[HSE06 on r2SCAN+rVV10 geometries] indium-doped ZrO2 in the polar Pca2_1 phase, In on 6.25% of cation sites with compensating V_O on 1.56% of O sites, (111) film at -2% biaxial strain, one quasi-random Zr30In2O63 cell, uniform polarization reversal with oxygen crossing the cation planes, through Pbcm (remark: not checked against measurements): polarization reversal barrier = 158.0 meV per formula unit
[HSE06 on r2SCAN+rVV10 geometries] C-doped Pca2₁ Hf0.5Zr0.5O2 with C substituting on 1.56% of the anion sublattice and compensating O vacancies on 1.56% of O sites, stress-free, one quasi-random Hf16Zr16CO62 cell, uniform polarization reversal through the tetragonal structure (remark: not checked against measurements): polarization reversal barrier = 33.6 meV per formula unit
[DFT-r2SCAN] polar orthorhombic (Pca21) ZrO2 with Y on 3.12% of the cation sites and Cl on 1.56% of the anion sites, stress-free, one quasi-random Zr31YO63Cl cell, uniform polarization reversal through the tetragonal structure (remark: not checked against measurements): polarization reversal barrier = 49.1 meV per formula unit, total energy change on polarization reversal with the dopant configuration frozen = 5.7 meV per formula unit, P_s = ΔP/2 along the c axis = 50.5 μC/cm2
[r2SCAN+rVV10] wurtzite AlN with Be on 16.7% of the cation sites and Ti on 16.7% of the cation sites, stress-free, one quasi-random Al32Be8Ti8N48 cell, uniform polarization reversal through the layered hexagonal structure (remark: not checked against measurements): polarization reversal barrier = 136.6 meV per formula unit, total energy change on polarization reversal with the dopant configuration frozen = -0.4 meV per formula unit, P_s = ΔP/2 along the c axis = 129.0 μC/cm2
[r2SCAN+rVV10] calcium-doped HfO2 in the polar Pca2_1 phase, Ca on 6.25% of cation sites with compensating V_O on 3.12% of O sites, (001) film at -2% biaxial strain, one quasi-random Hf30Ca2O62 cell, uniform polarization reversal through the tetragonal structure (remark: not checked against measurements): polarization reversal barrier = 61.1 meV per formula unit, total energy change on polarization reversal with the dopant configuration frozen = 51.7 meV per formula unit, P_s = ΔP/2 along the c axis = 47.3 μC/cm2
[HSE06 on r2SCAN+rVV10 geometries] yttrium-doped HfO2 in the polar Pca2_1 phase, Y on 6.25% of cation sites with compensating V_O on 1.56% of O sites, (111) film at -1% biaxial strain, one quasi-random Hf30Y2O63 cell, lowest unconstrained path found for polarization reversal in 32 formula units (remark: not checked against measurements): polarization reversal barrier = 31.6 meV per formula unit
[DFT-r2SCAN] wurtzite AlN doped with Si (6.25% of cation sites), charge-compensated by cation vacancies (2.08% of cation sites), (0001) film at 0% biaxial strain, one quasi-random Al44Si3N48 cell, uniform polarization reversal through the layered hexagonal structure (remark: not checked against measurements): polarization reversal barrier = 412.6 meV per formula unit, total energy change on polarization reversal with the dopant configuration frozen = -0.3 meV per formula unit, P_s = ΔP/2 along the c axis = 136.4 μC/cm2
[DFT (LDA)] erbium-doped Hf0.5Zr0.5O2 in the polar Pca2_1 phase, Er on 6.25% of cation sites with compensating V_O on 1.56% of O sites, (111) film at 0% biaxial strain, one quasi-random Hf15Zr15Er2O63 cell, uniform polarization reversal with oxygen crossing the cation planes, through Pbcm (remark: not checked against measurements): polarization reversal barrier = 150.3 meV per formula unit, total energy change on polarization reversal with the dopant configuration frozen = 2.9 meV per formula unit, P_s = ΔP/2 along the c axis = 66.3 μC/cm2